Calculated properties

Within HSE06 ΔSCF, an O atom (bonded to 3 Al at 1.73 to 1.90 Å; 4.3 Å from the defect's centre; 2.9 Å into the amorphous Al2O3 from the interface at the Ga face (0001) of GaN) at interstitial H (charge -1; 3.3 Å into the amorphous Al2O3 from the interface at the Ga face (0001) of GaN) in a stack of Al2O3 on GaN(0001) (remark: atoms' shifts narrowly missed their lab check; one small model of the interface; the glass has partly ordered; includes a wider rearrangement of the stack) is found to have an O 1s XPS peak shift toward higher binding energy from the average position inside the amorphous Al2O3 before the defect is introduced of -0.73 eV. An O atom (of a hydroxyl; neighbours Ga at 1.91 Å (which has 5 O), Ga at 2.07 Å (5 O), In at 2.31 Å (6 O); H at 1.003 Å; 1.0 Å from the defect) at interstitial H (charge +1; as a hydroxyl; nearest metals Ga at 2.3 Å, Ga at 2.5 Å, Ga at 2.6 Å, In at 2.8 Å and In at 2.9 Å) in amorphous In-Ga oxide (In:Ga = 1:2) was studied in HSE06 ΔSCF on r2SCAN geometries (remark: a learned potential made the glass; without the cell's charged background, about 0.2 eV higher per unit of positive charge), where its O 1s BE shift vs. mean O BE of the defect-free film equals 1.64 eV. A pair made of an Al substitutional on Si and a S substitutional on O (AlSi–SO) in alpha-quartz silicon(IV) oxide (charge +3, atom: O with 1 Si at 1.77 Å, 1 S at 1.78 Å and 1 Al at 1.85 Å, 1.5 Å from the defect) was studied in PBEsol ΔSCF on r2SCAN geometries (remark: such values missed their lab check), where its ΔE_B(O 1s) relative to the perfect crystal equals 4.11 eV. Within r2SCAN ΔSCF, a pair made of a Zn substitutional on Ga and the Li interstitial (Zn_Ga–Li_i) in β-gallium sesquioxide (charge 0, on the Ga site with 6 O at 1.94 to 2.07 Å, atom: O with 2 Ga at 1.81 Å and 1 Zn at 1.91 Å, 1.9 Å from the defect) (remark: such values missed their lab check) is found to have an O 1s core-level shift relative to the same site in the perfect crystal of -0.39 eV, an O 1s binding energy minus its site-averaged value in the defect-free lattice of -0.27 eV, an initial-state term of ΔE_B(O 1s) (defective minus perfect crystal, same site) of -0.47 eV and a final-state contribution to the O 1s core-level shift relative to the same site in the perfect crystal of 0.08 eV. Within LAK ΔSCF on r2SCAN geometries, an O atom (bonded to 3 Al at 1.82 to 1.88 Å; 2.8 Å from the defect's centre; 3.3 Å into the amorphous Al2O3 from the electrode's outer plane) at interstitial O (1.3 Å outside the electrode's outer plane) in a stack of W(110)/a-Al2O3/W(110) MIM structure with 6.2 added oxygen atoms per nm² (remark: atoms' shifts narrowly missed their lab check; one small model of the interface; the stack has a lower, rebuilt form; the shift's zero is unsure by a few tenths of an eV) is found to have an O 1s core-level shift relative to the mean binding energy 3 to 5.5 Å from the metal in defect-free amorphous Al2O3 of -0.42 eV. A surface O atom (bonded to H and 2 La, and to Zr of the adsorbate; 0.1 Å above the adsorbate-free surface's top heavy atom) beside the adsorbed product of the step O-H* + Zr(NMe2)4 → O-Zr(NMe2)3* + HNMe2 on (0001) face of hexagonal-phase La2O3 after hydroxylation, with OH at an areal density of 10.0 nm⁻² (adsorption density 0.83 nm⁻²) was studied in HSE06 ΔSCF on r2SCAN+rVV10 geometries (remark: its lab check passed, but had no case like this; one of several forms of this termination; the surface is metastable, as it has a lower form; the substrate's O line converged slowly; the product may have lower forms; a little less sure, as it converged slowly), where its O 1s relative binding energy (substrate line set to zero) equals 2.73 eV. An O atom (bonded to 1 N at 1.48 Å and 2 Al at 1.83 to 1.96 Å; bonded to the added N; 1.3 Å into the amorphous Al2O3 from the interface) at an O vacancy with added N (charge +4; spin moment 1 μB; 0.4 Å into the amorphous Al2O3 from the interface) in a stack of a-Al2O3/a-InGaZnO4 stack was studied in HSE06 ΔSCF (remark: atoms' shifts narrowly missed their lab check; one small model of the interface; the mean of any spin-split line; includes a wider rearrangement of the stack; an unsure alignment; atoms move off their sites; the passivant doesn't stay bonded at the defect), where its O 1s CLS vs. the same atom with the defect absent equals 3.70 eV. Within LAK ΔSCF on r2SCAN geometries, an O atom (of a hydroxyl; neighbours Zn at 2.10 Å (which has 4 O), In at 2.17 Å (5 O), In at 2.65 Å (6 O); H at 0.974 Å; 0.97 Å from the defect) at interstitial H (charge +1; as a hydroxyl; nearest metals Ga at 2.4 Å, Zn at 2.5 Å, In at 2.6 Å, In at 3.1 Å and Zn at 3.1 Å) in non-crystalline InGaZnO4 formed by cooling at 3 kelvin per picosecond (remark: a learned potential made the glass; without the cell's charged background, about 0.2 eV higher per unit of positive charge) is found to have an O 1s BE shift vs. mean O BE of the defect-free film of 1.67 eV. Within HSE06 ΔSCF on r2SCAN geometries, an O atom (neighbours Zn at 1.94 Å (which has 4 O), Zn at 1.96 Å (4 O), Zn at 1.96 Å (4 O), Zn at 2.03 Å (5 O)) in amorphous In-Zn oxide (In:Zn = 1:5) (defect-free, quenched sample 5) (remark: not checked against measurements; a learned potential made the glass) is found to have an O 1s BE shift vs. mean O BE of the defect-free film of 0.20 eV. Within HSE06 ΔSCF on r2SCAN geometries, the O atom (of those within 4 Å) whose 1s level changes most at interstitial H (charge -1) in amorphous oxide of Ga and Zn in the atomic ratio 1:5 (remark: not checked against measurements; a learned potential made the glass; without the cell's charged background, about 0.2 eV higher per unit of positive charge; some sites include a lasting rearrangement of the glass; most sites probably have a lower form) is found to have a mean shift in O 1s core-electron binding energy (ΔCEBE) across 27 sites, measured from the oxygen average in the defect-free film of -0.35 eV, an O 1s core-level binding energy shift relative to the O average in the defect-free film (minimum over 27 sites) of -1.08 eV, an O 1s core-level shift (CLS) from the mean O 1s BE of the defect-free film, maximum across 27 sites of 0.79 eV, an O 1s core-level binding energy shift relative to the O average in the defect-free film, averaged over the 7 sites bonded to 1 Ga and 3 Zn of 0.12 eV, a site-averaged O 1s CLS in 3-fold zinc coordination (6 sites, site BE minus mean O BE in the defect-free film) of -0.84 eV and a site-averaged O 1s CLS in 4-fold zinc coordination (9 sites, site BE minus mean O BE in the defect-free film) of -0.50 eV. Within HSE06 ΔSCF on r2SCAN geometries, an O atom (neighbours In at 2.11 Å (which has 5 O), In at 2.12 Å (5 O), In at 2.23 Å (6 O), In at 2.27 Å (6 O); 3.8 Å from the defect) at an O vacancy (charge +2; the missing O was bonded to 3 In; nearest metals In at 1.9 Å, In at 2.1 Å, In at 3.0 Å, In at 3.6 Å and In at 3.7 Å) in amorphous oxide of In and Zn in the atomic ratio 5:1 (remark: not checked against measurements; a learned potential made the glass; includes a lasting rearrangement of the glass; without the cell's charged background, about 0.2 eV higher per unit of positive charge) is found to have an O 1s BE shift vs. mean O BE of the defect-free film of -0.10 eV. An O atom (of a hydroxyl; neighbours Ga at 1.98 Å (which has 4 O), Zn at 2.05 Å (4 O), In at 2.23 Å (6 O); H at 1.023 Å; 1.02 Å from the defect) at interstitial H (charge +1; as a hydroxyl; nearest metals Zn at 2.4 Å, Ga at 2.5 Å, In at 2.6 Å, In at 2.8 Å and In at 2.9 Å) in amorphous indium gallium zinc oxide with an atomic ratio of In:Ga:Zn = 4:1:1 was studied in r2SCAN ΔSCF (remark: a learned potential made the glass; without the cell's charged background, about 0.2 eV higher per unit of positive charge), where its O 1s BE shift vs. mean O BE of the defect-free film equals 2.18 eV. Within HSE06 ΔSCF on r2SCAN+rVV10 geometries, an O atom (bonded to C and Al; accepting 2 H bonds from O) of intact adsorbed AlMe2(OiPr) on 4H-SiC(0001), with one OH on each top Si atom (coverage 1.02 per nm²) (remark: not checked against measurements; an idealized termination) is found to have a shift in oxygen 1s binding energy from that of oxygen bonded to carbon and aluminum in dimethylaluminium isopropoxide vapour of -0.64 eV. An O atom (bonded to 2 Si at 1.60 Å with an angle of 156°; 3.2 Å from the defect's centre; 4.6 Å into the amorphous SiO2 from the other interface) at an O dangling bond (backed by one Si) with Cl in place of the O (charge 0; 5.5 Å into the amorphous SiO2 from the interface) in a stack of SiO2/Si(001) stack (structure 3) was studied in HSE06 ΔSCF (remark: atoms' shifts narrowly missed their lab check; one small model of the interface), where its O 1s CLS vs. the same atom with the defect absent equals -0.38 eV. Within r2SCAN ΔSCF, an O atom (of a hydroxyl; neighbours In at 2.15 Å (which has 5 O), In at 2.17 Å (5 O), In at 2.52 Å (6 O); H at 0.989 Å; 0.99 Å from the defect) at an O vacancy holding two H (charge +2; as one H on metal and a hydroxyl; the missing O was bonded to 4 In; nearest metals In at 2.0 Å, In at 2.3 Å, In at 2.4 Å, In at 2.9 Å and In at 4.0 Å) in amorphous In2O3 (remark: a learned potential made the glass; without the cell's charged background, about 0.2 eV higher per unit of positive charge) is found to have an O 1s BE shift vs. mean O BE of the defect-free film of 1.49 eV. Within r2SCAN ΔSCF on HSE06 geometries, an O atom (bonded to 1 Si at 1.61 Å and 2 Hf at 2.20 to 2.21 Å; 2.4 Å from the defect's centre; 0.1 Å into the amorphous SiO2 from the interface) at an O vacancy (charge 0; 0.7 Å into the monoclinic HfO2 from the interface) in a stack of HfO2 (monoclinic, (001) orientation) on SiO2 (amorphous) (remark: atoms' shifts narrowly missed their lab check; one small model of the interface) is found to have an O 1s CLS vs. the same atom with the defect absent of 0.30 eV. An O atom (neighbours Ga at 1.83 Å (which has 3 O), Ga at 1.85 Å (5 O), Ga at 1.89 Å (5 O); 2.56 Å from the defect) at an O vacancy holding two H (charge 0; as two H on metals; the missing O was bonded to 2 Ga and 1 Zn; nearest metals Zn at 1.7 Å, Ga at 1.9 Å, Ga at 2.1 Å, Ga at 3.1 Å and Zn at 3.3 Å) in amorphous indium gallium zinc oxide with an atomic ratio of In:Ga:Zn = 1:2:1 was studied in HSE06 ΔSCF on r2SCAN geometries (remark: not checked against measurements; a learned potential made the glass), where its O 1s BE shift vs. mean O BE of the defect-free film equals 0.29 eV. Within PBEsol ΔSCF on r2SCAN geometries, a pair made of an O monovacancy and the H interstitial (V_O–H_i) in zircon-type ZrSiO4 (charge +1, atom: O with 1 Si at 1.63 Å and 2 Zr at 2.04 to 2.29 Å, 4.2 Å from the defect) (remark: such values missed their lab check; the H fills the vacancy) is found to have a ΔE_B(O 1s) relative to the perfect crystal of 0.57 eV. Within HSE06 ΔSCF on r2SCAN geometries, an O atom (neighbours Ga at 1.89 Å (which has 4 O), In at 2.25 Å (5 O), In at 2.35 Å (6 O), In at 2.36 Å (5 O); 2.48 Å from the defect) at an O vacancy holding one H (charge +1; as H on metal; the missing O was bonded to 4 In; nearest metals In at 2.0 Å, In at 2.2 Å, In at 2.2 Å, In at 2.3 Å and Ga at 3.3 Å) in amorphous indium gallium zinc oxide with an atomic ratio of In:Ga:Zn = 3:2:1 (remark: not checked against measurements; a learned potential made the glass; without the cell's charged background, about 0.2 eV higher per unit of positive charge) is found to have an O 1s BE shift vs. mean O BE of the defect-free film of -0.11 eV. An O atom (bonded to 1 C at 1.18 Å; bonded to the added C; 2.0 Å into the amorphous SiO2 from the interface) at interstitial C (charge -1; spin moment 1 μB; 1.1 Å into the amorphous SiO2 from the interface) in a stack of SiO2/4H-SiC(1-100) was studied in PBEsol ΔSCF on HSE06 geometries (remark: atoms' shifts narrowly missed their lab check; one small model of the interface; the mean of any spin-split line; includes a wider rearrangement of the stack; atoms move off their sites), where its O 1s XPS peak shift toward higher binding energy from the average position inside the amorphous SiO2 before the defect is introduced equals -0.79 eV. An O atom (in OH; bonded to H, and to 3 W of the surface) of the adsorbed product of the step H2O → OH* + H* (H2O dissociates at a bond to H) on W(110)-(2×1) with 0.5 ML of O in threefold hollow sites (adsorption density 0.88 nm⁻²) was studied in r2SCAN ΔSCF on r2SCAN+rVV10 geometries (remark: not checked against measurements; the product may have lower forms), where its XPS chemical shift of O 1s vs. O bonded to 2 H in H2O(g) (adsorbate-free surface work function added) equals -2.37 eV, its O 1s binding-energy shift excluding final-state relaxation, with the pre-adsorption surface work function added (reference: O bonded to 2 H in gas-phase H2O) equals 2.47 eV and its final-state (FS) term of the O 1s CLS (ref. O bound to 2 H in H2O gas, adsorbate-free surface WF added) equals -4.84 eV. An O atom (of a hydroxyl; neighbours Zn at 2.00 Å (which has 4 O), In at 2.24 Å (5 O), In at 2.52 Å (5 O); H at 0.992 Å; 0.99 Å from the defect) at an O vacancy holding two H (charge +2; as one H on metal and a hydroxyl; the missing O was bonded to 3 In and 1 Zn; nearest metals In at 2.1 Å, In at 2.2 Å, Zn at 2.7 Å, In at 2.7 Å and Zn at 2.9 Å) in amorphous In-Ga-Zn oxide (In:Ga:Zn = 3:1:1) was studied in HSE06 ΔSCF on r2SCAN geometries (remark: a learned potential made the glass; without the cell's charged background, about 0.2 eV higher per unit of positive charge), where its O 1s BE shift vs. mean O BE of the defect-free film equals 1.29 eV. An O atom (of a hydroxyl; neighbours Zn at 2.00 Å (which has 4 O), Zn at 2.03 Å (4 O), Zn at 2.13 Å (4 O); H at 0.970 Å; 0.97 Å from the defect) at interstitial H (charge -1; as a hydroxyl; nearest metals Zn at 2.3 Å, In at 2.4 Å, Zn at 2.5 Å, Zn at 2.6 Å and In at 3.1 Å) in amorphous oxide of In and Zn in the atomic ratio 1:2 was studied in LAK ΔSCF on r2SCAN geometries (remark: a learned potential made the glass; it may ionize in a larger cell; metals trap two of the electrons, and in HSE06 such forms are almost never as stable as charge +1; includes a lasting rearrangement of the glass; without the cell's charged background, about 0.2 eV higher per unit of positive charge), where its O 1s BE shift vs. mean O BE of the defect-free film equals 2.13 eV. An O atom (bonded to O, and to N of the surface) of intact adsorbed O3 on GaN(10-10) (clean surface) (adsorption density 1.01 nm⁻²) was studied in r2SCAN ΔSCF on r2SCAN+rVV10 geometries (remark: not checked against measurements; at best metastable, as a reacted form is lower; less sure, as electrons probably drifted into a level that the hole pulls down), where its BE(O 1s) − BE(O 1s, O bonded to O in O3 gas) equals -3.81 eV and its O 1s final-state shift with respect to O bound to O in gas-phase O3 equals -2.94 eV. Within PBEsol ΔSCF on HSE06 geometries, an O atom (bonded to 2 Si at 1.61 to 1.65 Å with an angle of 135°; 3.4 Å from the defect's centre; 1.4 Å into the amorphous SiO2 from the interface) at a Ge dangling bond (backed by two Si and one Ge) (charge -1; 0.7 Å into the Si0.25Ge0.75 from the interface) in a stack of SiO2 on fully relaxed (001) Si0.25Ge0.75 (remark: atoms' shifts narrowly missed their lab check; one small model of the interface; the alloy is an ordered stand-in) is found to have an O 1s CLS vs. the same atom with the defect absent of -0.64 eV, an O 1s chemical shift due to initial-state effects, relative to the same atom in the defect-free system of -0.57 eV and a final-state relaxation contribution to the O 1s BE shift vs. the same atom with no defect of -0.07 eV. Within r2SCAN ΔSCF on HSE06 geometries, an O atom (bonded to 2 Si at 1.63 Å with an angle of 139°; 2.1 Å from the defect's centre; 4.7 Å into the amorphous SiO2 from the interface at the N face (000-1) of GaN) at an O vacancy (charge 0; 4.1 Å into the amorphous SiO2 from the interface at the N face (000-1) of GaN) in a stack of GaN/SiO2 heterostructure formed on the polar surfaces of GaN (remark: atoms' shifts narrowly missed their lab check; one small model of the interface) is found to have an O 1s XPS peak shift toward higher binding energy from the average position inside the amorphous SiO2 before the defect is introduced of -0.24 eV. An O atom (neighbours Zn at 1.90 Å (which has 2 O), Zn at 1.96 Å (4 O), Zn at 2.03 Å (5 O), Zn at 2.08 Å (4 O); 2.83 Å from the defect) at an O vacancy (charge 0; the missing O was bonded to 1 In and 2 Zn; nearest metals Zn at 1.2 Å, In at 1.8 Å, Zn at 2.5 Å, Zn at 3.3 Å and Zn at 3.3 Å) in amorphous indium gallium zinc oxide with an atomic ratio of In:Ga:Zn = 2:1:3 was studied in HSE06 ΔSCF on r2SCAN geometries (remark: not checked against measurements; a learned potential made the glass), where its O 1s BE shift vs. mean O BE of the defect-free film equals 0.17 eV. An O atom (bonded to 3 Hf at 1.97 to 2.08 Å; 3.0 Å from the defect's centre; 0.6 Å into the amorphous HfO2 from the SiO2/HfO2 interface nearest the channel's upper face) at an O vacancy (charge +2; 1.6 Å into the amorphous HfO2 from the SiO2/HfO2 interface nearest the channel's upper face) in a stack of HfO2/SiO2 bilayer on (001) silicon was studied in r2SCAN ΔSCF on HSE06 geometries (remark: atoms' shifts narrowly missed their lab check; one small model of the interface; includes a wider rearrangement of the stack; atoms move off their sites; the defect has rebonded away from its first site; a final state kept from drawing electrons into an empty level; includes this model's interface dipole; not converged with the cell's size), where its O 1s XPS chemical shift from the mean line inside the amorphous SiO2 on the top face of the channel in the defect-free stack equals -0.86 eV. Within HSE06 ΔSCF on r2SCAN geometries, an O atom (neighbours Zn at 1.94 Å (which has 5 O), Zn at 2.02 Å (4 O), In at 2.08 Å (5 O), Zn at 2.19 Å (4 O); 2.21 Å from the defect) at an O vacancy with one H 4.2 Å away (charge -1; as H on metal; the missing O was bonded to 1 In and 3 Zn; the metals nearest to the vacant site are Ga at 1.5 Å, In at 1.8 Å, Zn at 2.5 Å, Zn at 2.6 Å and Zn at 3.3 Å) in amorphous indium gallium zinc oxide with an atomic ratio of In:Ga:Zn = 1:1:4 (remark: not checked against measurements; a learned potential made the glass; metals trap two of the electrons, and in HSE06 such forms are almost never as stable as charge +1; without the cell's charged background, about 0.2 eV higher per unit of positive charge) is found to have an O 1s BE shift vs. mean O BE of the defect-free film of -1.47 eV. Within r2SCAN ΔSCF, an O atom (bonded to 4 Al at 1.84 to 2.18 Å; 2.9 Å from the defect's centre; 5.0 Å into the amorphous Al2O3 from the electrode's outer plane) at an O vacancy (2.1 Å into the amorphous Al2O3 from the electrode's outer plane) in a stack of a-Al2O3 between two TiN(001) contacts (5.2 extra O/nm²) (remark: atoms' shifts narrowly missed their lab check; one small model of the interface; the stack has a lower, rebuilt form) is found to have an O 1s CLS vs. the same atom with the defect absent of 1.14 eV. An O atom (of a hydroxyl; neighbours Ga at 1.99 Å (which has 5 O), Ga at 2.18 Å (6 O), In at 2.25 Å (6 O); H at 0.967 Å; 0.97 Å from the defect) at interstitial H (charge -1; as a hydroxyl; nearest metals Ga at 2.4 Å, Ga at 2.7 Å, In at 2.7 Å, Ga at 2.8 Å and In at 3.2 Å) in amorphous oxide of In and Ga in the atomic ratio 1:5 was studied in HSE06 ΔSCF on r2SCAN geometries (remark: a learned potential made the glass; it may ionize in a larger cell; metals trap two of the electrons, and in HSE06 such forms are almost never as stable as charge +1; without the cell's charged background, about 0.2 eV higher per unit of positive charge), where its O 1s BE shift vs. mean O BE of the defect-free film equals 1.59 eV. Within LAK ΔSCF on r2SCAN geometries, an O atom (of a hydroxyl; neighbours Ga at 1.83 Å (which has 4 O), Zn at 2.01 Å (5 O); H at 1.008 Å; 1.01 Å from the defect) at interstitial H (charge +1; as a hydroxyl; nearest metals Ga at 2.3 Å, Ga at 2.4 Å, Zn at 2.5 Å, Zn at 2.6 Å and Ga at 3.1 Å) in amorphous In-Ga-Zn oxide (In:Ga:Zn = 1:4:1) (remark: a learned potential made the glass; without the cell's charged background, about 0.2 eV higher per unit of positive charge) is found to have an O 1s BE shift vs. mean O BE of the defect-free film of 1.57 eV.